{"compound": "AuSiTe", "space_group": "C2/m", "method": "r2SCAN+rVV10", "area-normalized exfoliation energy [meV/Å^2]": 25.2, "exfoliation energy per atom [meV per atom]": 77, "E_exf (lower-energy stacking) [meV/Å^2]": 25.5, "single-layer electronic density of states at the Fermi energy [per eV per atom]": 0.32, "work function of the layer [eV]": 4.38}
{"compound": "Al2GeS", "space_group": "I-42d", "system": "(001) surface, ending in half a plane of Al over GeS", "method": "DFT (r2SCAN)", "outward shift δz of outer Al atoms with respect to mid-slab [Å]": -1.74}
{"compound": "LaNi₂Si", "space_group": "R3̄m", "system": "neutral Ni vacancy (V_Ni), Ni-rich chemical potentials", "method": "DFT (r2SCAN)", "unrelaxed formation energy E_f [eV]": 1.31, "change in total magnetization [μ_B]": 0.0}
{"compound": "Rb₂Mg₅As₄", "space_group": "Cmcm", "system": "Al atom occupying a Mg lattice site (Al_Mg), 8g position, fractional coordinates 0.14, 0.37, 0.25, growth environment where the defect forms most readily", "method": "r2SCAN+rVV10 with HSE06 band edges", "remark": "further charges may be stable", "defect formation energy of the +1 charge state for EF at the valence band edge [eV]": -0.85}
{"compound": "Ba₂VN₃", "space_group": "Cmce", "system": "Ni atom occupying a vanadium lattice site (Ni_V), growth conditions most conducive to defect formation", "method": "r2SCAN with HSE06 band edges", "defect formation enthalpy with the Fermi energy at midgap [eV]": 1.82}
{"compound": "LaCuTeS(111̄) slab", "space_group": "P2₁/c", "system": "Te termination above Cu", "method": "DFT (r2SCAN)", "outward shift δz of outer Te atoms with respect to mid-slab [Å]": 0.14}
{"compound": "monoclinic MnSO₃·3H₂O(010) slab", "system": "O (out of O₂H) termination above H, H, OH (out of O₂H) and S, from the bulk band edges", "method": "hybrid DFT (HSE06)", "electron affinity χ [eV]": 0.6}
{"compound": "YInO3", "space_group": "P63cm", "system": "In vacancy, in the growth that favours it most", "method": "r2SCAN with HSE06 band edges", "defect formation enthalpy with the Fermi energy at midgap [eV]": 4.87}
{"compound": "BaTa4O6", "space_group": "P4/mmm", "system": "(100) surface, ending in BaTaO3 over Ta3O3 and, on the other side, ending in Ta3O3 over BaTaO3", "method": "DFT (r2SCAN)", "surface energy averaged over both terminations [J/m^2]": 1.55, "directionally averaged mean tensile surface stress f [N/m]": 3.1}
{"compound": "BiSbTe₃", "space_group": "P2/m", "system": "Te antisite on the Bi site (Te_Bi), growth conditions most conducive to defect formation", "method": "r2SCAN+rVV10 with HSE06 band edges", "remark": "further charges may be stable", "defect formation enthalpy with the Fermi energy at midgap [eV]": 0.64}
{"compound": "SrCaMo₂O₈(100) slab", "space_group": "I4̄m2", "system": "2 O termination above SrCaMo₂O₄", "method": "DFT (r2SCAN)", "specific surface energy [J/m^2]": 0.4}
{"compound": "MgO (magnesia)", "system": "complex formed by a Ti atom occupying a Mg lattice site and a Ga atom occupying a Mg lattice site (Ti_Mg–Ga_Mg)", "method": "PBE0", "E_bind (Ga_Mg• + Ti_Mg•• → (Ga_Mg-Ti_Mg)•••, isolated defects minus complex) [eV]": -0.87, "E_bind (Ga_Mg• + Ti_Mg• → (Ga_Mg-Ti_Mg)••, isolated defects minus complex) [eV]": -0.41, "E_bind (Ga_Mg• + Ti_Mg× → (Ga_Mg-Ti_Mg)•, isolated defects minus complex) [eV]": -0.01, "E_bind (Ga_Mg′ + Ti_Mg× → (Ga_Mg-Ti_Mg)′, isolated defects minus complex) [eV]": 0.23}